[r²SCAN] hexagonal CaLaNi4Si2 [P-6m2, no. 187] (remark: metallic, and in good metals electrons carry most of the heat): bulk over shear modulus = 2.31, longitudinal sound speed = 5.21 km/s, transverse sound speed = 2.73 km/s, mean sound speed = 3.05 km/s, Debye temperature = 353 K, minimum lattice thermal conductivity = 0.90 W/(m K)
[r²SCAN] monoclinic Cu2IrO5 [C2/c, no. 15]: bulk over shear modulus = 2.67, longitudinal sound speed = 5.42 km/s, transverse sound speed = 2.71 km/s, mean sound speed = 3.04 km/s, Debye temperature = 416 K, minimum lattice thermal conductivity = 1.3 W/(m K)
[r²SCAN] Ta2NbMo [P4/mmm] (remark: metallic, and in good metals electrons carry most of the heat): bulk over shear modulus = 4.84, longitudinal sound speed = 4.52 km/s, transverse sound speed = 1.82 km/s, mean sound speed = 2.06 km/s, Debye temperature = 237 K, minimum lattice thermal conductivity = 0.68 W/(m K)
[r²SCAN] tetragonal Ca2Co4Ge3P [P4mm, no. 99] (remark: metallic, and in good metals electrons carry most of the heat): bulk over shear modulus = 1.44, longitudinal sound speed = 5.69 km/s, transverse sound speed = 3.42 km/s, mean sound speed = 3.78 km/s, Debye temperature = 452 K, minimum lattice thermal conductivity = 1.1 W/(m K)
[r²SCAN] tetragonal MnRh6Ga [P4/mmm, no. 123] (remark: metallic, and in good metals electrons carry most of the heat): bulk over shear modulus = 2.35, longitudinal sound speed = 5.69 km/s, transverse sound speed = 2.96 km/s, mean sound speed = 3.31 km/s, Debye temperature = 412 K, minimum lattice thermal conductivity = 1.1 W/(m K)
[r²SCAN] Ba2MgTeO6 [Fm-3m]: bulk over shear modulus = 1.58, longitudinal sound speed = 6.01 km/s, transverse sound speed = 3.52 km/s, mean sound speed = 3.90 km/s, Debye temperature = 488 K, minimum lattice thermal conductivity = 1.3 W/(m K)
[r²SCAN+rVV10] Sr5Sb2OS [P4/mmm]: bulk over shear modulus = 1.49, longitudinal sound speed = 4.45 km/s, transverse sound speed = 2.65 km/s, mean sound speed = 2.93 km/s, Debye temperature = 280 K, minimum lattice thermal conductivity = 0.56 W/(m K)
[r²SCAN] tetragonal Sr4CuZnW2O12 [P4/m, no. 83]: bulk over shear modulus = 3.23, longitudinal sound speed = 5.48 km/s, transverse sound speed = 2.57 km/s, mean sound speed = 2.89 km/s, Debye temperature = 371 K, minimum lattice thermal conductivity = 1.1 W/(m K)
[r²SCAN] CaLaCu2 [P21/m] (remark: metallic, and in good metals electrons carry most of the heat): bulk over shear modulus = 2.74, longitudinal sound speed = 3.50 km/s, transverse sound speed = 1.73 km/s, mean sound speed = 1.94 km/s, Debye temperature = 199 K, minimum lattice thermal conductivity = 0.46 W/(m K)
[r²SCAN] orthorhombic Mn3Rh13 [Amm2, no. 38] (remark: metallic, and in good metals electrons carry most of the heat): bulk over shear modulus = 1.82, longitudinal sound speed = 5.94 km/s, transverse sound speed = 3.34 km/s, mean sound speed = 3.72 km/s, Debye temperature = 463 K, minimum lattice thermal conductivity = 1.2 W/(m K)
[r²SCAN] orthorhombic Mg2Co2Al [Immm, no. 71] (remark: metallic, and in good metals electrons carry most of the heat): bulk over shear modulus = 2.50, longitudinal sound speed = 5.57 km/s, transverse sound speed = 2.84 km/s, mean sound speed = 3.18 km/s, Debye temperature = 381 K, minimum lattice thermal conductivity = 1.0 W/(m K)
[r²SCAN] rhombohedral BaSr4Al9 [R-3m, no. 166] (remark: metallic, and in good metals electrons carry most of the heat): bulk over shear modulus = 1.29, longitudinal sound speed = 5.19 km/s, transverse sound speed = 3.21 km/s, mean sound speed = 3.54 km/s, Debye temperature = 357 K, minimum lattice thermal conductivity = 0.74 W/(m K)
[r²SCAN+rVV10] C12H20N14Ni [P-1]: bulk over shear modulus = 2.26, longitudinal sound speed = 4.20 km/s, transverse sound speed = 2.22 km/s, mean sound speed = 2.48 km/s, Debye temperature = 364 K, minimum lattice thermal conductivity = 1.2 W/(m K)
[r²SCAN+rVV10] tetragonal Ba4GaAs4 [P4_2/nmc, no. 137] (remark: metallic, and in good metals electrons carry most of the heat): bulk over shear modulus = 2.26, longitudinal sound speed = 3.54 km/s, transverse sound speed = 1.87 km/s, mean sound speed = 2.09 km/s, Debye temperature = 193 K, minimum lattice thermal conductivity = 0.39 W/(m K)
[r²SCAN] orthorhombic Ta2Ni3Ir3 [Pmmm, no. 47] (remark: metallic, and in good metals electrons carry most of the heat): bulk over shear modulus = 2.01, longitudinal sound speed = 5.31 km/s, transverse sound speed = 2.90 km/s, mean sound speed = 3.24 km/s, Debye temperature = 404 K, minimum lattice thermal conductivity = 1.1 W/(m K)
[r²SCAN] hexagonal MnFe3 [P6_3/mmc, no. 194] (remark: metallic, and in good metals electrons carry most of the heat): bulk over shear modulus = 2.73, longitudinal sound speed = 5.22 km/s, transverse sound speed = 2.59 km/s, mean sound speed = 2.90 km/s, Debye temperature = 378 K, minimum lattice thermal conductivity = 1.1 W/(m K)
[r²SCAN+rVV10] NiCoMnSe3 [P21/m] (remark: metallic, and in good metals electrons carry most of the heat): bulk over shear modulus = 1.57, longitudinal sound speed = 3.12 km/s, transverse sound speed = 1.83 km/s, mean sound speed = 2.03 km/s, Debye temperature = 227 K, minimum lattice thermal conductivity = 0.53 W/(m K)
[r²SCAN] monoclinic Mg2TeO5 [C2/c, no. 15]: bulk over shear modulus = 1.88, longitudinal sound speed = 7.07 km/s, transverse sound speed = 3.94 km/s, mean sound speed = 4.39 km/s, Debye temperature = 586 K, minimum lattice thermal conductivity = 1.7 W/(m K)
[r²SCAN+rVV10] triclinic C12H10I3N2Sb [P-1, no. 2]: bulk over shear modulus = 2.22, longitudinal sound speed = 3.05 km/s, transverse sound speed = 1.62 km/s, mean sound speed = 1.81 km/s, Debye temperature = 220 K, minimum lattice thermal conductivity = 0.58 W/(m K)
[r²SCAN] monoclinic CaP4 [P2_1/c, no. 14]: bulk over shear modulus = 2.05, longitudinal sound speed = 6.10 km/s, transverse sound speed = 3.31 km/s, mean sound speed = 3.70 km/s, Debye temperature = 386 K, minimum lattice thermal conductivity = 0.87 W/(m K)
[r²SCAN+U] rhombohedral MnTi2GeO6 [R3, no. 146]: bulk over shear modulus = 2.97, longitudinal sound speed = 5.95 km/s, transverse sound speed = 2.87 km/s, mean sound speed = 3.22 km/s, Debye temperature = 423 K, minimum lattice thermal conductivity = 1.3 W/(m K)
[r²SCAN] HoWB4 [Pbam]: bulk over shear modulus = 1.12, longitudinal sound speed = 7.03 km/s, transverse sound speed = 4.49 km/s, mean sound speed = 4.93 km/s, Debye temperature = 671 K, minimum lattice thermal conductivity = 1.9 W/(m K)
[r²SCAN] MgAu5 [C2/m] (remark: metallic, and in good metals electrons carry most of the heat): bulk over shear modulus = 5.69, longitudinal sound speed = 3.22 km/s, transverse sound speed = 1.22 km/s, mean sound speed = 1.38 km/s, Debye temperature = 159 K, minimum lattice thermal conductivity = 0.47 W/(m K)
[r²SCAN] rhombohedral NaSnS2 [R-3m, no. 166] (remark: metallic, and in good metals electrons carry most of the heat): bulk over shear modulus = 1.78, longitudinal sound speed = 4.58 km/s, transverse sound speed = 2.59 km/s, mean sound speed = 2.88 km/s, Debye temperature = 307 K, minimum lattice thermal conductivity = 0.69 W/(m K)
[r²SCAN] Ti2CoB2 [Cmmm] (remark: metallic, and in good metals electrons carry most of the heat): bulk over shear modulus = 1.27, longitudinal sound speed = 8.75 km/s, transverse sound speed = 5.42 km/s, mean sound speed = 5.98 km/s, Debye temperature = 814 K, minimum lattice thermal conductivity = 2.3 W/(m K)
[r²SCAN] monoclinic PdGeSbO6 [C2/c, no. 15]: bulk over shear modulus = 2.13, longitudinal sound speed = 6.51 km/s, transverse sound speed = 3.50 km/s, mean sound speed = 3.91 km/s, Debye temperature = 525 K, minimum lattice thermal conductivity = 1.5 W/(m K)
[r²SCAN] orthorhombic Sc4Ni2C5 [Pmm2, no. 25] (remark: metallic, and in good metals electrons carry most of the heat): bulk over shear modulus = 1.53, longitudinal sound speed = 8.21 km/s, transverse sound speed = 4.85 km/s, mean sound speed = 5.38 km/s, Debye temperature = 703 K, minimum lattice thermal conductivity = 1.9 W/(m K)
[r²SCAN] Sr2Au4Zn3Al [P-4m2] (remark: metallic, and in good metals electrons carry most of the heat): bulk over shear modulus = 4.27, longitudinal sound speed = 3.29 km/s, transverse sound speed = 1.39 km/s, mean sound speed = 1.57 km/s, Debye temperature = 169 K, minimum lattice thermal conductivity = 0.44 W/(m K)
[r²SCAN] orthorhombic MgGaF5 [C222_1, no. 20]: bulk over shear modulus = 1.84, longitudinal sound speed = 6.13 km/s, transverse sound speed = 3.44 km/s, mean sound speed = 3.83 km/s, Debye temperature = 513 K, minimum lattice thermal conductivity = 1.5 W/(m K)
[r²SCAN] tetragonal RuCuSn4 [I4/mcm, no. 140] (remark: metallic, and in good metals electrons carry most of the heat): bulk over shear modulus = 2.46, longitudinal sound speed = 4.23 km/s, transverse sound speed = 2.17 km/s, mean sound speed = 2.43 km/s, Debye temperature = 266 K, minimum lattice thermal conductivity = 0.64 W/(m K)
[r²SCAN+U] trigonal SrCaVF6 [P-31c, no. 163]: bulk over shear modulus = 2.88, longitudinal sound speed = 5.21 km/s, transverse sound speed = 2.54 km/s, mean sound speed = 2.85 km/s, Debye temperature = 338 K, minimum lattice thermal conductivity = 0.91 W/(m K)
[r²SCAN] triclinic GeAs2O7 [P-1, no. 2]: bulk over shear modulus = 1.82, longitudinal sound speed = 5.44 km/s, transverse sound speed = 3.06 km/s, mean sound speed = 3.41 km/s, Debye temperature = 432 K, minimum lattice thermal conductivity = 1.2 W/(m K)